Simulation summary

NaLi₂TaO₄ [C2/c, monoclinic], neutral Ta monovacancy (VTa), Ta-rich limit
functional: DFT (r2SCAN)
defect formation energy: 14.79 eV

MgTiPt₂ [Fm3̄m, cubic], neutral Mg monovacancy (VMg), Mg-rich limit
functional: DFT (r2SCAN)
defect formation energy: 2.08 eV

scandium tellurate (Sc₂TeO₆) [P321, trigonal], neutral O monovacancy (VO), O-rich limit
functional: DFT (r2SCAN)
defect formation energy: 3.49 eV

Sr₉Bi₂Te₆ [P2₁/c, monoclinic], neutral Te monovacancy (VTe), Te-rich limit
functional: r2SCAN+rVV10
defect formation energy: 4.51 eV

NaSr5Zn6O12 [Pmn21], neutral O vacancy, O-rich
functional: DFT (r2SCAN)
defect formation energy: 0.87 eV

LiBa2Ag16 [R3m], neutral Li vacancy, Li-rich
functional: DFT (r2SCAN)
defect formation energy: 0.95 eV

BaPdPt2 [P63/mmc], neutral Pd vacancy, Pd-rich
functional: DFT (r2SCAN)
defect formation energy: 0.18 eV

ScIn₂GaN₄ [Pmn2₁, orthorhombic], neutral Ga monovacancy (VGa), Ga-rich limit
functional: DFT (r2SCAN)
defect formation energy: 7.36 eV

Er₃NiRhSi₄ [P6̄, hexagonal], neutral Er monovacancy (VEr), Er-rich limit
functional: r2SCAN+rVV10
defect formation energy: 4.86 eV

Bi12SnO20 [I23], neutral O vacancy, O-rich
functional: DFT (r2SCAN)
defect formation energy: 2.56 eV

Cs₃TaTe₄ [Pnma, orthorhombic], neutral Te monovacancy (VTe), Te-rich limit
functional: r2SCAN+rVV10
defect formation energy: 3.23 eV

Ag₂BiO₄ [I4₁/a, tetragonal], neutral O monovacancy (VO), O-rich limit
functional: DFT (r2SCAN)
defect formation energy: 0.34 eV